Within r2SCAN with HSE06 band edges, N_O in alpha-dibismuth trimolybdenum dodecaoxide (4e position (0.38, 0.21, 0.43), grown under conditions most conducive to this defect) (remark: further charges may be stable) is found to have a formation energy ΔEf with the Fermi level at the center of the bandgap of 3.54 eV.